Compound	Symmetry	Case	Functional	Remark	Result
NbI5	P-1	-	optB88-vdW//rev-vdW-DF2	not checked against measurements; has imaginary modes	formation energy (from solid Nb and I₂ gas) -0.85 eV/atom
neutral Mn atom interacting with a neutral Ga atom in vacuum	-	lowest electronic state found, the interaction energy over the bare nuclei's repulsion	scalar-relativistic r2SCAN	not checked against measurements	screening function (0.25 Å apart) 0.185; screening function (0.3 Å apart) 0.144; screening function (0.35 Å apart) 0.115; screening function (0.4 Å apart) 0.0914; screening function (0.45 Å apart) 0.0707; screening function (0.5 Å apart) 0.0553
C2H3F + F⁺ + 2e⁻ channel in the electron ionization of gas-phase CHF2CH2	-	parent molecule: 2,2-difluoroethyl radical	PBE0-D3(BJ)//ωB97X-D3(BJ)	not checked against measurements	thermochemical threshold energy at 0 K 19.80 eV
α-Al2O3	R-3c	interstitial O next to interstitial O, charge -1, spin 1/2, about C1 symmetry, nucleus: Al with 7 O at 1.89 to 2.17 Å, 1.91 Å from the atom with the most spin	DD-PBE0 on HSE06 geometries	this charge is never the stable one	quadrupole coupling eQVzz/h of ²⁷Al 3.66 MHz; net spin on the atom (in its Voronoi cell) -0.009 electrons
Ag	Fm-3m, cubic	suspended 0.77 nm diameter [111]-oriented nanowire, 19 atoms per repeat, 300 K, current along the wire	PBEsol on rescaled r2SCAN geometries	not checked against measurements	ballistic conductance (Fermi level shifted by -0.2 eV) 5.85 G₀; ballistic conductance (Fermi level shifted by -0.1 eV) 5.97 G₀; ballistic conductance (Fermi level shifted by +0.1 eV) 4.76 G₀; ballistic conductance (Fermi level shifted by +0.2 eV) 4.02 G₀
wurtzite Al0.75Sc0.25N with P on 8.33% of the anion sites	-	stress-free, one quasi-random Al36Sc12P4N44 cell	DFT (LDA)	-	longitudinal sound speed along c at open circuit 9.05 km/s
substrate-free Hf0.5Zr0.5O2 film 7 cation layers thick, cut parallel to the (110) plane of the monoclinic P21/c crystal	-	Hf and Zr in alternate planes, bare	r2SCAN+rVV10	not checked against measurements	mean bond length of O bound to 2 cations (at the face with the lower vacuum level) 1.99 Å; mean Bader charge of O bound to 2 cations (at the face with the lower vacuum level) -1.24 e; mean bond length of O bound to 3 cations (at the face with the lower vacuum level) 2.11 Å; mean Bader charge of O bound to 3 cations (at the face with the lower vacuum level) -1.31 e
gaseous MoO2(acac)⁺	-	singlet, cation of: (acetylacetonato)dioxomolybdenum	ωB97X-D3(BJ)	-	shortest Mo-O distance (center to ligand) 1.646 Å; longest Mo-O distance (center to ligand) 1.936 Å; smallest O-Mo-O angle 91 degrees; largest O-Mo-O angle 116 degrees
the gas-phase dissociative ionization e⁻ + In(C5Me5)Me → InMe + C5Me5⁺ + 2 e⁻	-	-	r2SCAN-D4//ωB97X-D3(BJ)	not checked against measurements	thermochemical threshold energy at 0 K 7.61 eV
Pt_6 on graphene	-	lowest form found, unreacted with the surface	r2SCAN+rVV10	this method missed its lab check	binding energy per atom against isolated adatoms (positive if bound) 1.97 eV; energy to detach one atom as an isolated adatom 2.93 eV; energy per atom relative to the bulk metal 2.40 eV; binding energy per atom against free atoms (positive if bound) 3.71 eV; energy to split into adsorbed clusters of 4 and 2 atoms 3.95 eV; energy to split into adsorbed clusters of 3 and 3 atoms 3.65 eV
gas-phase dissociative electron attachment e⁻ + HfCpF3 → HfCpF2 + F⁻	-	-	r2SCAN-D4//ωB97X-D3(BJ)	not checked against measurements	thermochemical threshold energy at 0 K 3.44 eV
4H-CSi	P63mc, hexagonal	Ge–vacancy complex (Ge_Si–Va_C), 4H polytype, charge -1, spin 1/2, on the hexagonal site of C and the hexagonal site of Si, about C1 symmetry, nucleus: C with 4 Si at 1.87 to 1.91 Å, 4.74 Å from the atom with the most spin	DFT-HSE06	-	isotropic ¹³C hyperfine coupling a 23.3 MHz; axial ¹³C hyperfine coupling b (A∥ = a + 2b) 3.95 MHz; net spin on the atom (in its Voronoi cell) 0.038 electrons; net s spin on the atom (in its PAW sphere) 0.004 electrons; net p spin on the atom (in its PAW sphere) 0.021 electrons
perovskite CaTiO3:Y,Al (1 Y_Ca + 1 Al_Ti per 8 f.u.)	-	one quasi-random cell, stress-free, space group P1	r2SCAN+rVV10	not checked against measurements	share of O in the valence band edge 0.94; share of Ti in the conduction band edge 0.94; share of O in the conduction band edge 0.05
H transfer to the surface, AlH2(N(CH3)3)* → AlH(N(CH3)3)* + H*, on Al/Co-terminated CoAl(110)	-	-	optB88-vdW//rev-vdW-DF2	this method puts whole depositions too far uphill	reaction energy (each species adsorbed separately) -0.36 eV
NTi	Fm-3m, cubic	B bound to the Ti vacancy, B next to 3 N	RPBE on rescaled r2SCAN geometries	not checked against measurements	binding energy of interstitial B to the vacancy (positive if they attract, without zero-point energy) 3.53 eV; binding energy of interstitial B to the vacancy (positive if they attract, with zero-point energy from r2SCAN) 3.52 eV
the reaction Ru(chd)(CO)3* → Ru(CO)3* + chd* on Ru/Si-terminated CsCl-type RuSi(110)	-	chd: 1,3-cyclohexadiene	harmonic transition-state theory on RPBE//rev-vdW-DF2	the path may rise further; only an estimate, as no saddle converged	log10 of the backward rate constant in s⁻¹ (300 °C, per site at unit coverages) 0.3; log10 of the reaction probability per collision from the gas (300 °C) -14.4